According to r²SCAN molecular dynamics, one impact of a neutral 5 eV Cl atom on p(2×2)-reconstructed Si(100) (initially bare, buckled dimers) after an uptake of 13.5 F atoms nm⁻² (perpendicular incidence, target point 0.1 Å from the highest Si, line 1.30 Å from F lying 0.8 Å above the top and 1.50 Å from F lying 0.6 Å above the top, substrate at 0 K) (remark: not checked against measurements; one trajectory, not a mean) has a relaxed retained-Cl depth below the host's top atom, negative above it of -1.5 Å, a number of original slab bonds still broken between the remaining atoms after relaxation of 1 and a post-relaxation number of new bonds between the remaining slab atoms of 0.00.